First-principles data

diffusion of the pair of substitutional S and a vacancy on Ni sites along the Σ3 (111)[1-10] symmetric tilt grain boundary in CsCl-type NiAl / PBEsol (remark: not checked against measurements; a lower path may exist) / energy barrier to migration along [1-10]: 2.18 eV / energy barrier to migration along [11-2]: 2.18 eV / lowest-direction migration energy relative to bulk: -0.51 eV / migration barrier in the easiest direction minus the bulk's, plus the segregation energy: -2.15 eV
the Ru vacancy on hcp Ru(10-10), in a larger cell of 165 sites, ideal cut, lowest-energy termination / PBEsol (remark: the same calculation in r2SCAN missed its lab check on pure metals' adatoms) / migration energy barrier in the [010] direction: 1.65 eV / hopping barrier across [010]: 1.65 eV
baddeleyite (zirconium dioxide), Cuᵢ migration, path: the lowest for long-range travel, charge +2 / PBEsol (remark: not checked against measurements) / activation energy for migration: 2.76 eV
rhombohedral calcium disilicide (R-3m), vacant Ca site (VCa) / PBEsol (remark: the same calculation in r2SCAN missed its lab check on diffusion in compounds) / E_m in the basal plane: 1.14 eV / activation enthalpy of diffusion perpendicular to c, ΔH_f + ΔH_m, at stoichiometry and 300 °C: 2.18 eV
MnP-type nickel monosilicide (Pnma), vacancy-mediated Ga diffusion on the Ni sublattice, path: the lowest for long-range travel along one line / RPBE (remark: not checked against measurements) / activation energy for migration: 2.03 eV
cubic hafnium mononitride (Fm-3m), Siᵢ migration / r²SCAN (remark: not checked against measurements) / barrier to long-range 3D migration: 3.34 eV / solution energy at the highest saddle point, relative to bulk Si: 10.68 eV / energy of the true interstitial relative to the lowest-energy configuration, in which it occupies a host site: 3.24 eV / activation energy for migration as a true interstitial, with no stop on a host atom's site: 0.88 eV
hexagonal tantalum mononitride (P-6m2), Ta vacancy (Va_Ta) diffusion, diffusion of a constituent element / optB86b-vdW on r2SCAN geometries (remark: not checked against measurements; activation energies built on it missed their lab check) / barrier to long-range 3D migration: 3.81 eV
diffusion of the Mo self-interstitial along the coincidence interface of tetragonal MoSi2(110) with N-terminated WC-type TaN(0001), commensurate 4:9 interface supercell, rotated 0.1°, TaN strained 2.8%/2.5% / r²SCAN (remark: this method missed its lab check; an idealized interface; not relaxed in its magnetic state) / energy barrier to migration along [-111]: 2.47 eV / E_m in the plane, perpendicular to [-111]: 2.47 eV / lowest-direction migration energy relative to bulk: 1.09 eV / migration barrier in the easiest direction minus the bulk's, plus the segregation energy: -7.51 eV
cubic gallium(III) phosphide, Asᵢ migration, path: the lowest for long-range travel, charge -1 / HSE06 (remark: not checked against measurements) / activation energy for migration: 1.08 eV
cubic ruthenium aluminide (Pm-3m), vacancy-assisted Li migration, substitutional on the Ru site, paired with V_Ru / RPBE on r2SCAN geometries (remark: not checked against measurements; an upper bound; activation energies built on it missed their lab check) / barrier to long-range 3D migration: 2.15 eV / highest transition-state energy among the impurity hops, referenced to the ground-state impurity–vacancy complex: 1.09 eV
hexagonal lanthana, Hfᵢ migration, path: the lowest for long-range travel within one plane, charge +4 / PBEsol (remark: not checked against measurements) / activation energy for migration: 1.50 eV / pressure derivative of the migration barrier, dE_m/dP: 6.6 Å³ / strain derivative of the migration barrier for biaxial strain in the (001) plane (tensile positive): -11 meV/% / (∂E_m/∂ε)_min over orientations, uniaxial stress along [100], tension positive: -61 meV/% / largest (most positive) strain coefficient of the migration energy among orientations, under uniaxial tension along [100]: 48 meV/%
diffusion of the pair of substitutional As and a vacancy on Si sites along the Σ13 (510)[001] symmetric tilt grain boundary in diamond-cubic Si, charge 0 / PBEsol (remark: not checked against measurements; a lower path may exist) / energy barrier to migration along [1-50]: 2.20 eV / lowest-direction migration energy relative to bulk: 1.23 eV / migration barrier in the easiest direction minus the bulk's, plus the segregation energy: 0.06 eV
cubic tungsten (Pm-3n), Coᵢ migration / r²SCAN (remark: not checked against measurements; activation energies built on it missed their lab check) / barrier to long-range 3D migration: 0.62 eV
face-centered cubic rhodium metal, vacancy-mediated Ga diffusion on the Rh sublattice, path: the lowest for long-range travel / RPBE / activation energy for migration: 1.54 eV
rock-salt titanium monocarbide (Fm-3m), vacancy-mediated B diffusion on the C sublattice, path: the lowest for long-range travel / r²SCAN (remark: not checked against measurements) / activation energy for migration: 2.33 eV
hexagonal zirconium diboride (P6/mmm), vacancy-assisted Mo migration, substitutional on the Zr site, paired with V_Zr / PBEsol on r2SCAN geometries (remark: not checked against measurements; activation energies built on it missed their lab check) / migration barrier within the (001) plane: 6.70 eV / upper bound on the migration barrier for three-dimensional diffusion: 8.60 eV / highest transition-state energy among the impurity hops, referenced to the ground-state impurity–vacancy complex: 6.70 eV
vacant surface lattice site on (111)-oriented fcc Al, unreconstructed surface / PBEsol (remark: the same calculation in r2SCAN missed its lab check on pure metals' adatoms) / hopping barrier: 0.51 eV / activation energy of diffusion, formation plus migration: 1.15 eV
diffusion of the Si vacancy along the Σ5 (310)[001] symmetric tilt grain boundary in fluorite NiSi2 / RPBE (remark: not checked against measurements) / energy barrier to migration along [001]: 0.98 eV / energy barrier to migration along [1-30]: 0.76 eV / lowest-direction migration energy relative to bulk: -0.44 eV / migration barrier in the easiest direction minus the bulk's, plus the segregation energy: -0.27 eV
cubic RuTi (Pm-3m), vacancy-assisted Mo migration, substitutional on the Ru site, paired with V_Ru / RPBE on r2SCAN geometries (remark: not checked against measurements; an upper bound; activation energies built on it missed their lab check) / barrier to long-range 3D migration: 3.94 eV / highest transition-state energy among the impurity hops, referenced to the ground-state impurity–vacancy complex: 3.65 eV
cubic niobium monocarbide (Fm-3m), vacancy-assisted Al migration, substitutional on the C site, paired with V_C / optB86b-vdW on r2SCAN geometries (remark: not checked against measurements; activation energies built on it missed their lab check) / barrier to long-range 3D migration: 2.08 eV / highest transition-state energy among the impurity hops, referenced to the ground-state impurity–vacancy complex: 1.73 eV
adatom of aluminum on Al₃Lu(100) (AuCu3 structure type) with both Al and Lu in the top layer, most stable bulk-truncated termination / r²SCAN (remark: this method missed its lab check on pure metals' adatoms) / hopping barrier: 0.16 eV / activation energy Q for diffusion, formation plus migration, at exact stoichiometry and 300 °C: 1.29 eV
fcc copper, Cu vacancy (Va_Cu) diffusion, path: a nearest-neighbour hop / PBEsol / activation energy for migration: 0.81 eV
fluorite-type CoSi2 (Fm-3m), O migration by the interstitial mechanism, path: the lowest for long-range travel / RPBE (remark: not checked against measurements) / activation energy for migration: 0.89 eV / pressure derivative of the migration barrier, dE_m/dP: 0.1 Å³ / lowest slope of migration energy vs. tensile biaxial strain in the (001) plane among hop orientations: -15 meV/% / highest slope of migration energy vs. tensile biaxial strain in the (001) plane among hop orientations: 28 meV/% / (∂E_m/∂ε)_min over orientations, uniaxial stress along [100], tension positive: -18 meV/% / largest (most positive) strain coefficient of the migration energy among orientations, under uniaxial tension along [100]: 8 meV/%
trigonal tungsten semicarbide (P-31m), vacancy-assisted Ru migration, substitutional on the W site, paired with V_W / PBEsol on r2SCAN geometries (remark: not checked against measurements; activation energies built on it missed their lab check) / activation energy for migration in the [001] direction: 2.98 eV / upper bound on the migration barrier for three-dimensional diffusion: 3.25 eV / highest transition-state energy among the impurity hops, referenced to the ground-state impurity–vacancy complex: 2.39 eV
Mo3Al (Pm-3n), Mo-Al divacancy / PBEsol (remark: the same calculation in r2SCAN missed its lab check on diffusion in compounds; a lower path may exist) / activation energy for migration: 1.56 eV / sum of defect formation energy and migration barrier, stoichiometric crystal at 300 °C: 8.01 eV
trigonal divanadium nitride (P-31m), vacancy-assisted Co migration, on the V sublattice, in a pair with one V vacancy / HSE06 on r2SCAN geometries (remark: not checked against measurements; a lower path may be missing; a hybrid on so coarse a k-mesh is unreliable in a metal; activation energies built on it missed their lab check) / migration barrier within the (001) plane: 2.39 eV
Ni adatom on Al/Ni-terminated D513 Ni2Al3(11-20), unreconstructed surface / PBEsol (remark: the same calculation in r2SCAN missed its lab check on pure metals' adatoms; this ideal face wouldn't be stable in equilibrium) / migration energy barrier in the [001] direction: 2.48 eV / effective diffusion barrier along [001], formation energy plus migration barrier, stoichiometric crystal at 300 °C: 2.80 eV / ΔE_mig (∥ [001], relative to lowest metastable state on path): 0.12 eV / hopping barrier across [001]: 2.68 eV / sum of formation and migration energies for diffusion across [001], stoichiometric composition at 300 °C: 3.00 eV
monoclinic HZO (Pc), Geᵢ migration, an ordered alloy, path: the lowest for long-range travel along one line, charge +4 / r²SCAN (remark: not checked against measurements) / activation energy for migration: 2.42 eV
CuAu-I ordered InGaAs₂ (P-4m2), Cᵢ migration, an ordered alloy, path: the lowest for long-range travel within one plane, charge +2 / PBEsol (remark: not checked against measurements) / activation energy for migration: 1.01 eV
Al adatom on the Sc-terminated C15 Al₂Sc(100) surface, most stable bulk-truncated termination / PBEsol (remark: the same calculation in r2SCAN missed its lab check on pure metals' adatoms; this ideal face wouldn't be stable in equilibrium) / migration energy barrier ΔE_m for the slower of two perpendicular axes in the surface plane: 1.14 eV / hopping barrier in the faster of two perpendicular in-plane directions: 1.04 eV
single Si vacancy at the Si-terminated (010) surface of C49 TiSi₂, most stable bulk-truncated termination / RPBE (remark: the same calculation in r2SCAN missed its lab check on pure metals' adatoms; this ideal face wouldn't be stable in equilibrium) / migration energy barrier in the [100] direction: 0.46 eV / effective diffusion barrier along [100], formation energy plus migration barrier, stoichiometric crystal at 300 °C: 0.78 eV / hopping barrier across [100]: 0.59 eV / sum of formation and migration energies for diffusion across [100], stoichiometric composition at 300 °C: 0.91 eV / diffusion barrier across [100] measured from the lowest-energy metastable state on the pathway: 0.45 eV
hexagonal Ti₂AlC (P6₃/mmc), vacancy-assisted Cu migration, substitutional on the Al site, paired with V_Al / RPBE on r2SCAN geometries (remark: not checked against measurements; activation energies built on it missed their lab check) / migration barrier within the (001) plane: 0.86 eV / highest transition-state energy among the impurity hops, referenced to the ground-state impurity–vacancy complex: 0.36 eV